ordered In0.75Al0.25N (#121) | r2SCAN+rVV10 | shear modulus: 69 GPa | Young's modulus: 181 GPa